## amorphous InGaZnO4 quenched at 3 K/ps, O atom (bonded to 2 In and 1 Ga; 2.94 Å from the defect) at an O vacancy holding one H (charge +1; as H on metal; the missing O was bonded to 3 In and 1 Zn; nearest metals Zn at 2.0 Å, In at 2.0 Å, In at 2.7 Å, In at 3.1 Å and Ga at 3.3 Å)
LAK on r²SCAN geometries results
remark: such values missed their lab check; a learned potential made the glass
¹⁷O quadrupolar coupling constant C_Q: 5.11 MHz